With mBEEF, we obtain for Mo₃Ti₃Ge₂Si in P6̄2m (+2% uniaxial strain along [0001], other dimensions held) a D(E) averaged from about 0.2 eV below to about 0.2 eV above EF of 0.821 states/eV per atom, a ΔE vs. the undeformed cell of 4.273 meV/atom and a tension-positive uniaxial stress of 4.723 GPa.
Calculations on MoVC in P21/m with r²SCAN+SOC yield a D(E) averaged from about 0.2 eV below to about 0.2 eV above EF of 0.491 states/eV per atom.
With DFT (r2SCAN), we obtain for OsMn₂Si in Pmmm (remark: doubtful) a D(E) averaged from about 0.2 eV below to about 0.2 eV above EF of 0.392 states/eV per atom, an average electron speed at the Fermi level of 3.198 10⁵ m/s, an electron spin polarization in an energy window around EF of 97.65 % and a largest atomic spin magnetic moment of 3.355 μB.
Calculations on InYLiCa in F4̄3m with DFT (PBEsol) yield a D(E) averaged from about 0.2 eV below to about 0.2 eV above EF of 0.645 states/eV per atom, an average electron speed at the Fermi level of 3.557 10⁵ m/s, a shear modulus (VRH average) of 27.11 GPa, a modulus of elasticity (Hill average) of 66.61 GPa, an elastic stiffness coefficient c11 of 61.96 GPa and an elastic stiffness coefficient c12 of 30.39 GPa.
Calculations on InZrAg in P63/mmc with DFT (r2SCAN) yield a D(E) averaged from about 0.2 eV below to about 0.2 eV above EF of 0.744 states/eV per atom, an intraband plasma frequency ωp (isotropic average) of 4.453 eV, an intraband plasma frequency ωp (E ∥ ab) of 2.740 eV, an unscreened plasma frequency along c of 6.669 eV, a direction-averaged resistivity scaling figure of merit (ρ0λ) of 11.89 10⁻¹⁶ Ω m² and an ab-plane ρ × λ of 31.08 10⁻¹⁶ Ω m².
With r²SCAN+SOC, we obtain for AuPtSr₂N in P4/mmm a D(E) averaged from about 0.2 eV below to about 0.2 eV above EF of 0.365 states/eV per atom.
With hybrid DFT (HSE06), we obtain for Ir₃Ti₂Mg in P4/mmm a D(E) averaged from about 0.2 eV below to about 0.2 eV above EF of 0.366 states/eV per atom.
With DFT (PBEsol), we obtain for PbZrHf in P4/nmm (on the lattice of HfZrSn) a D(E) averaged from about 0.2 eV below to about 0.2 eV above EF of 0.668 states/eV per atom.
With MS2, we obtain for InGa2AsSb2 in P3m1 (-3.6% biaxial strain in the (0001) plane, other dimensions held) a D(E) averaged from about 0.2 eV below to about 0.2 eV above EF of 0.078 states/eV per atom.
With DFT-LDA, we obtain for NiCo₃ in Pm3̄m a D(E) averaged from about 0.2 eV below to about 0.2 eV above EF of 1.077 states/eV per atom, an average electron speed at the Fermi level of 2.882 10⁵ m/s, an electron spin polarization in an energy window around EF of -68.22 % and a largest atomic spin magnetic moment of 1.602 μB.
Calculations on PdPtIn2 in Fm-3m with DFT-LDA yield a D(E) averaged from about 0.2 eV below to about 0.2 eV above EF of 0.349 states/eV per atom and an average electron speed at the Fermi level of 10.16 10⁵ m/s.
Calculations on WTa₃ in Immm with TM yield a D(E) averaged from about 0.2 eV below to about 0.2 eV above EF of 0.927 states/eV per atom and an average electron speed at the Fermi level of 5.043 10⁵ m/s.
With hybrid DFT (HSE06), we obtain for Co₂MoTa in Cmmm a D(E) averaged from about 0.2 eV below to about 0.2 eV above EF of 0.650 states/eV per atom and an average electron speed at the Fermi level of 5.629 10⁵ m/s.
Calculations on Ta₂CN in P3m1 (-2% biaxial strain in the (0001) plane) with DFT-LDA yield a D(E) averaged from about 0.2 eV below to about 0.2 eV above EF of 0.576 states/eV per atom and an average electron speed at the Fermi level of 3.676 10⁵ m/s.
Calculations on RuMoP in P6̄2m with r²SCAN+rVV10 (remark: doubtful: the average over energy may be far from the value at the Fermi level itself, and can even change the other way) yield a D(E) averaged from about 0.2 eV below to about 0.2 eV above EF of 0.912 states/eV per atom.
With MS-B86bl, we obtain for beta-MoGe₂ (+1.5% shear strain between [001] and [100]) a D(E) averaged from about 0.2 eV below to about 0.2 eV above EF of 0.183 states/eV per atom, an average electron speed at the Fermi level of 4.080 10⁵ m/s, a ΔE vs. the undeformed cell of 2.132 meV/atom and a shear stress component of 2.779 GPa.